DFT results

compound, symmetry, theory, result, observed
Li3Ni2MnO6, C2, r2SCAN+U, E_form -1.78 eV atom⁻¹, -
Ca2GeSiN4, Pc, G0W0 with the Wannier-Mott model (from r2SCAN), G0W0-BSE energy of the first direct exciton 4.91 eV, -
intermetallic MnFe₃Al₂, Cmmm, DFT-PBEsol, net spin moment 0.00 μB per atom, -
stishovite (SiO2), P42/mnm, r2SCAN0, E_form -2.96 eV atom⁻¹, "formation enthalpy = -874.4 kJ/mol (stishovite, 298 K)"
D019 WCo₃, P6₃/mmc, DFT-PBE, site magnetic moment (max.) 0.39 Bohr magnetons; magnetisation μ0M 0.23 T; absolute value of the spin polarization at EF 46 %; energy gain of the FM state over the most stable alternative spin configuration 8 meV per magnetic atom, -
BaBeF4, I41/a, G₀W₀@r2SCAN, "minimum direct G0W0 band gap (r2SCAN starting point) 12.23 eV; Eg,dir − Eg (G0W0 on r2SCAN) 0.09 eV", -
Nb3B, Pm-3n, DFT (r2SCAN), density 7.93 g/cc; energy relative to the most stable decomposition products 639 meV per atom; cohesive energy of the solid 6.18 eV atom⁻¹; density of states at the Fermi level 1.25 per eV per atom, -
MgMn₄Se₅ (magnesium manganese selenide), I4̄, hybrid DFT (HSE06), E_form -1.14 eV atom⁻¹, -